Computed values

According to GGA-PBEsol, MgCuP (space group P4/nmm) has a bulk modulus B0 of 101 GPa.
According to HSE, PbHg₄Se₂Te₃ (space group I4̄m2) has a formation enthalpy of -0.3 eV per atom.
According to EAM (force field), Zr₆Ti₄AgAu (space group I4/mmm) has a bulk modulus B0 of 109 GPa.
According to r²SCAN, Al5N2P2As (space group R3m) (-3% uniaxial strain along [1-100]) has a volume per atom of 16 Å³ per atom.